Crystal	Case	Functional	Effective coordination number of Sr	Mean bond length of Sr [Å]	Effective coordination number of Hf	Mean bond length of Hf [Å]	Effective coordination number of O	Mean bond length of O [Å]
antipolar orthorhombic (Pbca) HfO2 with Sr on 6.25% of the cation sites and compensating vacancies on 3.12% of the O sites	clamped to the polar phase's (001) plane at 0% biaxial strain, in its own lowest orientation, one quasi-random Hf30Sr2O62 cell	r2SCAN+rVV10	7.1	2.514	6.6	2.127	3.3	2.129